Task: estimate the r²SCAN+rVV10 result for Al/Al(111), single adatom at a B-type step with alternating Al and W edge atoms (remark: this method missed its lab check on barriers; the added element's arrangement is assumed).
Answer: terrace hopping barrier, upper terrace 0.007 eV, step-edge diffusion barrier (hopping along the step's foot) 0.976 eV, activation energy for hopping down over the step edge, starting at the upper edge 0.097 eV and Ehrlich-Schwoebel (ES) barrier, hopping mechanism, as descent saddle minus terrace saddle -0.428 eV

Task: estimate the DFT-PBEsol result for a single Mg adatom at a B step (with a triangular microfacet) of Pd(111) (remark: the same calculation in r2SCAN+rVV10 missed its lab check on barriers; the program warned about an electronic state).
Answer: terrace hopping barrier, upper terrace 0.087 eV, step-edge diffusion barrier (hopping along the step's foot) 0.248 eV, activation energy for hopping down over the step edge, starting at the upper edge 0.648 eV, Ehrlich-Schwoebel (ES) barrier, hopping mechanism, as descent saddle minus terrace saddle 0.639 eV, step-descent barrier by exchange, from the upper step edge 0.381 eV and excess energy of the exchange-descent transition state over the terrace-diffusion transition state 0.373 eV

Task: estimate the r²SCAN+rVV10 result for a single Nb adatom at an A step (with a square microfacet) of Ru(0001) (remark: this method missed its lab check on barriers; the slab's magnetism may be an artefact).
Answer: terrace hopping barrier, upper terrace 0.479 eV, step-edge diffusion barrier (hopping along the step's foot) 0.885 eV, activation energy for hopping down over the step edge, starting at the upper edge 0.903 eV, Ehrlich-Schwoebel (ES) barrier, hopping mechanism, as descent saddle minus terrace saddle 0.865 eV, step-descent barrier by exchange, from the upper step edge 0.271 eV and excess energy of the exchange-descent transition state over the terrace-diffusion transition state 0.233 eV

Q: What does RPBE give for one Mn adatom at the A step of Ti(0001), the step with a square microfacet (remark: the same calculation in r2SCAN+rVV10 missed its lab check on barriers; the adatom is metastable, as it's lower once it enters or rearranges the surface; it may sink or react before it hops; the saddle is unconfirmed; functionals disagree on its spin)?
A: The terrace hopping barrier, upper terrace is 0.043 eV, the Ehrlich-Schwoebel (ES) barrier, hopping mechanism, as descent saddle minus terrace saddle is 0.394 eV and the excess energy of the exchange-descent transition state over the terrace-diffusion transition state is 0.366 eV.